Calculated properties

Task: estimate the HSE06 result for interstitial O in a stack of amorphous HfO2 between TiN(111) electrodes with 5.2 more O per nm² (2.5 Å inside the electrode from interface 1, 8.6×10¹³ per cm²) (remark: one site in one model; only metastable here; includes a wider rearrangement of the stack; run without spin; not checked against measurements).
Answer: E_f(EF,electrode) relative to molecular O₂ 1.00 eV

Task: estimate the HSE06 result for F on O's site in a stack of orthorhombic Hf0.5Zr0.5O2 between TiN(111) electrodes (1.4 Å from the electrode's outer plane at interface 2, at a site bonded to 2 Hf + 3 Ti, 6.3×10¹³ per cm²) (remark: one site in one model; the defect moves or rebonds away from this site; run without spin; not checked against measurements).
Answer: defect formation energy at the electrode Fermi level, referenced to F₂ and O₂ molecules 1.10 eV

Q: What does LAK give for interstitial H in an amorphous SiO₂ stack with Ru(0001) electrodes on both sides and 1.1 extra O per nm² (3.2 Å inside the electrode from interface 2, 10.5×10¹³ per cm²) (remark: one site in one model; not checked against measurements)?
A: The E_f(EF,electrode) relative to molecular H₂ is 0.35 eV.

Task: estimate the HSE06 result for an O vacancy in a stack of monoclinic ZrO2(010) between TiN(001) electrodes (9.8 Å from the electrode's outer plane at interface 1, in the monoclinic ZrO2, at a site bonded to 3 Zr, 9.2×10¹³ per cm²) (remark: one site in one model; not checked against measurements).
Answer: E_f(EF,electrode) relative to molecular O₂ 6.30 eV, scavenging energy to move this site's O into the electrode (negative if favourable) (on an inner site of the electrode's N in its middle plane, which is pushed towards the interface or into it) 7.90 eV, oxygen scavenging energy of this site, with the O filling an existing N vacancy of the electrode (negative = favorable) 2.32 eV and ΔE(O: this site → nearer interface), negative if favorable 0.96 eV

Q: What does LAK give for the Hf site occupied by Al in a stack of amorphous HfO₂ between two Ti₃AlC(001) contacts (9.1 Å from the electrode's outer plane at interface 2, in the amorphous HfO2, at a site bonded to 7 O, 7.2×10¹³ per cm²) (remark: one site in one model; far spins add noise; not checked against measurements)?
A: The defect formation energy, Fermi level at that of the electrode, fcc Al and hcp Hf references is 0.49 eV.

Q: What does r2SCAN give for N replacing O in amorphous HfO₂ between ruthenium (0001) electrodes (9.3 Å from the electrode's outer plane at interface 1, in the amorphous HfO2, at a site bonded to 3 Hf, 10.5×10¹³ per cm²) (remark: one site in one model; includes a wider rearrangement of the stack; not checked against measurements)?
A: The defect formation energy at the electrode Fermi level, referenced to N₂ and O₂ molecules is 4.18 eV.

Q: What does r2SCAN give for Y on Al's site in a stack of amorphous Al2O3 between Mo(110) electrodes (2.7 Å from the electrode's outer plane at interface 1, at a site bonded to 4 O, 8.9×10¹³ per cm²) (remark: one site in one model; includes a wider rearrangement of the stack; not checked against measurements)?
A: The formation energy at the electrode's Fermi level (against hcp Y and fcc Al) is -1.08 eV.

Task: estimate the HSE06 result for an O vacancy in a stack of amorphous SiO2 between Mo(110) electrodes with 1.8 more O per nm² (1.6 Å from the electrode's outer plane at interface 2, at a site bonded to 3 Mo + 1 Si, 8.9×10¹³ per cm²) (remark: one site in one model; only metastable here; includes a wider rearrangement of the stack; not checked against measurements).
Answer: E_f(EF,electrode) relative to molecular O₂ 4.24 eV and O scavenging energy, site to electrode interstitial (negative if favorable) 3.62 eV

Q: What does r2SCAN give for O interstitial in an electrode/dielectric/electrode stack of (001)-oriented monoclinic HfO₂ between TaN(001) (7.5 Å from the electrode's outer plane at interface 1, in the monoclinic HfO2, 7.5×10¹³ per cm²) (remark: one site in one model; the defect moves or rebonds away from this site; only one void was searched; not checked against measurements)?
A: The E_f(EF,electrode) relative to molecular O₂ is -6.37 eV.

Task: estimate the HSE06 result for an O vacancy in a stack of amorphous HfO2 between W(110) electrodes (9.6 Å from the electrode's outer plane at interface 1, in the amorphous HfO2, at a site bonded to 2 Hf, 8.8×10¹³ per cm²) (remark: one site in one model; only metastable here; not checked against measurements).
Answer: E_f(EF,electrode) relative to molecular O₂ 6.38 eV, O scavenging energy, site to electrode interstitial (negative if favorable) 6.90 eV and ΔE(O: this site → nearer interface), negative if favorable 2.02 eV

Q: What does PBEsol give for F on O's site in a stack of amorphous HfO2 between Pt(111) electrodes (2.7 Å from the electrode's outer plane at interface 1, at a site bonded to 2 Hf + 1 Pt, 9.9×10¹³ per cm²) (remark: one site in one model; not checked against measurements)?
A: The defect formation energy at the electrode Fermi level, referenced to F₂ and O₂ molecules is -0.70 eV.

Task: estimate the r2SCAN result for interstitial O in a stack of orthorhombic Hf0.5Zr0.5O2 between W(001) electrodes with 6.0 more O per nm² (3.0 Å inside the electrode from interface 1, 7.5×10¹³ per cm²) (remark: one site in one model; includes a wider rearrangement of the stack; not checked against measurements).
Answer: E_f(EF,electrode) relative to molecular O₂ -0.10 eV

Task: estimate the LAK result for interstitial H in a stack of amorphous SiO2 between TiN(001) electrodes with 1.7 more O per nm² (3.2 Å inside the electrode from interface 1, 8.6×10¹³ per cm²) (remark: one site in one model; not checked against measurements).
Answer: E_f(EF,electrode) relative to molecular H₂ 2.36 eV